HSE06 predicts that ordered TaGe0.25Si1.75 (Pmm2, no. 25) (lattice fixed to that of W4GeSi7) has a theoretical Eg of 0.00 eV. r2SCANh predicts that Al5N2P2As (Imm2, no. 44) (lattice fixed to that of Ga5N2P2As) has a theoretical Eg of 1.92 eV. LDA gives Al5Ti (Amm2, no. 38) a theoretical Eg of 0.00 eV. HISS+SOC gives RbHS (P21/m) a theoretical Eg of 4.73 eV. PBEsol+DMFT gives InTaTi2 (P4/mmm, no. 123) a theoretical Eg of 0.00 eV. In the lab, unstrained TiO2 (brookite, Pbca) shows a band gap of 3.2 eV (approximate). r2SCAN predicts that brookite titanium dioxide (ε = +1.6% along [001], all other strain components zero) has a theoretical Eg of 2.76 eV. DD-PBE0 gives AgScBaS2Se (Cmcm, no. 63) (under 3 GPa pressure) a theoretical Eg of 1.92 eV. r2SCAN0 gives ZnMgSSe (P-4m2, no. 115) (+3% biaxial strain parallel to (001), zero out-of-plane strain) a theoretical Eg of 3.97 eV. HSE06 gives YPdAlSi2 (I-4m2) a theoretical Eg of 0.00 eV. HSE12s predicts that ordered Sn0.5Ge0.25Si0.25 (P3m1, no. 156) has a theoretical Eg of 0.00 eV. DD-RSH-CAM predicts that calcium peroxide (CaO2) (C2/c, no. 15) has a theoretical Eg of 7.93 eV. r2SCAN predicts that CuSrGe (P63/mmc, no. 194) has a theoretical Eg of 0.00 eV. HISS predicts that VW3C4 (P-6m2, no. 187) has a theoretical Eg of 0.00 eV. PBE0 predicts that Cs2KRhF6 (Fm-3m) has a theoretical Eg of 5.24 eV. In the lab, AlTa2 (P42/mnm) shows a band gap of 0 eV (metallic, no gap). r2SCAN+SOC predicts that AlTa2 (I4/mmm, no. 139) has a theoretical Eg of 0.00 eV. PBEsol predicts that Zn4MgS3Te2 (Imm2, no. 44) (ε = +2% along [100], all other strain components zero) has a theoretical Eg of 0.99 eV. OFR2 gives TaCu (P4/mmm) a theoretical Eg of 0.00 eV. MS-B86bl gives LiSeO3F (C2/m, no. 12) a theoretical Eg of 4.43 eV. HSE12 gives Ti3GaB (Cmcm) a theoretical Eg of 0.00 eV. Hartree-Fock predicts that InBr2Cl (C2, no. 5) has a theoretical Eg of 10.86 eV. r2SCAN+D3(BJ)-ATM predicts that Na3Ag2AuF6 (C2/m) has a theoretical Eg of 2.38 eV. r2SCANh gives ordered Ge0.25Si0.75 (P-4m2, no. 115) (uniaxially strained by +0.8% along [100]) a theoretical Eg of 1.06 eV. HSE06 gives In2CuZr (P4/mmm, no. 123) a theoretical Eg of 0.00 eV. DD-RSH-CAM predicts that Sc8S5O7 (C2, no. 5) has a theoretical Eg of 3.42 eV.